DFT results

formula  symmetry  system  functional  density [g/cm3]  cohesive energy (E$_{coh}$) [eV/atom]
NaB$_{2}$F$_{7}$  C2  spin polarization neglected  GGA-PBE  2.03  5.07